SiClF* on Si-terminated t-MoSi2(112) was studied in rev-vdW-DF2, where its shortest bond from adsorbate Si to surface Si equals 2.29 Å, its shortest bond from adsorbate Si to surface Mo equals 2.51 Å, its F-Si bond length within the adsorbate equals 1.62 Å and its Si-Cl bond length within the adsorbate equals 2.09 Å.